Calculated properties

Task: estimate the r2SCAN+rVV10 result for the etch step (*Ge)3GeH + H(g) → (*Ge)2GeH2 + *Ge• (H• breaking the Ge-Ge back bond) on Ge(111), with one H on each top Ge atom (1.25 nm² cell) (remark: its k-points omit Γ, so the gap may be too wide).
Answer: highest occupied level of the slab (before the step, relative to vacuum) -4.69 eV and lowest unoccupied level of the slab (before the step, relative to vacuum) -3.21 eV

Task: estimate the r2SCAN+rVV10 result for the reaction O-SiH2(OH)* + H2O → O-SiH(OH)2* + H2 (co-reactant's ligand exchange; following O-H* + SiH2(NEt2)2 → O-SiH2(NEt2)* + HNEt2 and then O-SiH2(NEt2)* + H2O → O-SiH2(OH)* + HNEt2; the grafted Si is bonded to one O of the surface) on α-cristobalite SiO<sub>2</sub>(101) slab with 4.9 single Si–OH groups per square nanometer of surface (A<sub>cell</sub> = 1.63 nm²).
Answer: highest occupied level of the slab (before the step, relative to vacuum) -8.07 eV, lowest unoccupied level of the slab (before the step, relative to vacuum) -1.51 eV and change in the cell's outward dipole (at the transition state, from the surface before the step) 0.00 e Å